First-principles data

At the r2SCAN+D3(BJ) level, Cd2Zn2Se3Te (C2) shows an effective mass of electrons of 0.10 m_e.

According to CHGNet 0.3.0 (machine-learned potential), MnB2 (P6/mmm) (in the NbB2 lattice) has a C11 of 118.4 GPa, a C12 of 76.63 GPa, a C13 of -51.09 GPa, a C33 of 10.95 GPa and a C44 of -29.82 GPa.

At the DFT-PBEsol level, IrCuZn6 (Pmm2) (remark: without LO-TO splitting) shows a maximum zone-center phonon frequency (no LO-TO splitting) of 238 cm^-1.

According to DFT-PBEsol, CoAu2SnIn (P3m1) (without spin polarization) has a lattice constant a of 4.458 angstrom, a unit-cell parameter c of 5.420 angstrom, a mass density of 12.22 g/cm^3 and an average nearest-neighbor distance ⟨d_NN⟩ of 2.655 angstrom.

According to DFT-r2SCAN, Zr3Co3Zn2Hg (Ama2) (ordering with Pm symmetry, 67% of pairs unlike) has a net magnetization of 0.21 μ_B/atom.

At the MACE-MPA-0 (machine-learned potential) level, Na2MgH4 (I4/mmm) shows an average volume per atom of 12.5 Å3/atom.

According to DFT (LDA), SrFeCr2O8 (P-3m1) has a net magnetization of 0.33 μ_B/atom.

According to PBEsol+DMFT, Y3MnAl3Ga2 (P-62m) (in the Y3MnAl3Si2 lattice) has a largest paramagnetic-state d-shell local moment at long times of 2.878 Bohr magnetons and a highest instantaneous on-site magnetic moment of the d electrons of 3.152 Bohr magnetons.